BaPbNb2O6 (P4/mmm, no. 123) was studied in MACE-MPA-0 (machine-learned potential), where its lowest optical phonon at the zone centre (negative if imaginary) equals 11.63 cm⁻¹.
La2CoVO6 (P4/mmm, no. 123) was studied in PET-OMat-S (machine-learned potential), where its lowest optical phonon at the zone centre (negative if imaginary) equals -36.20 cm⁻¹.
α-beryllium bromide ([001] axis strained uniaxially by -1.5%) was studied in PBE+D3(BJ), where its lowest optical phonon at the zone centre (negative if imaginary) equals 49.86 cm⁻¹, its mean electronic relative permittivity equals 3.136 and its long-wavelength refractive index (mean over directions) equals 1.771.
thallium antimony telluride (TlSbTe2) (R-3m, no. 166) was studied in GGA-PBEsol, where its lowest optical phonon at the zone centre (negative if imaginary) equals 54.06 cm⁻¹.
Within MACE-MPA-0+D3(BJ) (machine-learned potential), lutetium pyrosilicate (Lu2Si2O7) (P2_1/m, no. 11) is found to have a lowest optical phonon at the zone centre (negative if imaginary) of 83.61 cm⁻¹.
Within Stillinger-Weber (force field), mercury telluride (HgTe) (P6_422, no. 181) is found to have a lowest optical phonon at the zone centre (negative if imaginary) of 15.10 cm⁻¹.
YSc2In2N5 (Imm2) (-1% biaxial strain in the (001) plane) was studied in LDA, where its lowest optical phonon at the zone centre (negative if imaginary) equals 102.8 cm⁻¹.
Within MACE-MPA-0 (machine-learned potential), Cd2ReC2 (Imm2, no. 44) is found to have a lowest optical phonon at the zone centre (negative if imaginary) of -184.7 cm⁻¹.
AgInCl4 (C2/m, no. 12) was studied in LDA, where its lowest optical phonon at the zone centre (negative if imaginary) equals 36.52 cm⁻¹.
CuPt-ordered In0.5Ga0.5As ((0001) in-plane biaxial strain of +1%) was studied in GGA-PBE, where its lowest optical phonon at the zone centre (negative if imaginary) equals 49.19 cm⁻¹.
A sheet of TaMoSe4 (+3% uniaxial strain in its plane, at right angles to a shortest lattice vector) was studied in r²SCAN, where its lowest optical phonon at the zone centre (negative if imaginary) equals 92.42 cm⁻¹.
HfZrSiO6 (P3m1) was studied in MACE-MPA-0 (machine-learned potential), where its lowest optical phonon at the zone centre (negative if imaginary) equals -280.5 cm⁻¹.
Within PBE+D3, Mg2PI (R3m) is found to have a lowest optical phonon at the zone centre (negative if imaginary) of 52.25 cm⁻¹.
cadmium zirconate (CdZrO3) (R3c, no. 161) was studied in SevenNet-0+D3(BJ) (machine-learned potential), where its lowest optical phonon at the zone centre (negative if imaginary) equals 87.03 cm⁻¹.
Within PET-OMat-S (machine-learned potential), HfWTi2O8 (C222, no. 21) is found to have a lowest optical phonon at the zone centre (negative if imaginary) of -71.00 cm⁻¹.
Within GGA-PBE, zirconium silicon sulfide (ZrSiS) (P4/nmm, no. 129) is found to have a lowest optical phonon at the zone centre (negative if imaginary) of 125.7 cm⁻¹.
Within GGA-PBE, zinc-blende BP (F-43m) (+1.5% biaxial strain in the (001) plane) is found to have a lowest optical phonon at the zone centre (negative if imaginary) of 779.4 cm⁻¹ and a mean electronic relative permittivity of 9.182. Experimentally, unstrained BP (F-43m) has an electronic permittivity of 7.8 (300 K).
Within PET-OMAD-S (machine-learned potential), indium tantalate (InTaO4) (I4_1/amd, no. 141) is found to have a lowest optical phonon at the zone centre (negative if imaginary) of -80.35 cm⁻¹.
SnCSi6 (R3m, no. 160) was studied in LDA, where its lowest optical phonon at the zone centre (negative if imaginary) equals 104.2 cm⁻¹.
Ba2SrTi3O9 (Pmm2, no. 25) ([010] axis strained uniaxially by +2%) was studied in MACE-MPA-0 (machine-learned potential), where its lowest optical phonon at the zone centre (negative if imaginary) equals -209.2 cm⁻¹.
Within PET-OMAD-S (machine-learned potential), ordered Mg0.25Hg0.75S0.5Se0.5 (Cm, no. 8) is found to have a lowest optical phonon at the zone centre (negative if imaginary) of 19.06 cm⁻¹.
Within GGA-PBEsol, spinel Y2CdS4 ((001) in-plane biaxial strain of +1%, no out-of-plane cell relaxation) is found to have a lowest optical phonon at the zone centre (negative if imaginary) of 55.43 cm⁻¹.
Within GGA-PBE, ordered In0.5Ga0.5Se0.25Te0.75 (Fmm2, no. 42) ((001) in-plane biaxial strain of -1.2%) is found to have a lowest optical phonon at the zone centre (negative if imaginary) of -69.52 cm⁻¹.
GeSi7C8 (P3m1) was studied in PET-OMAD-S (machine-learned potential), where its lowest optical phonon at the zone centre (negative if imaginary) equals 92.68 cm⁻¹.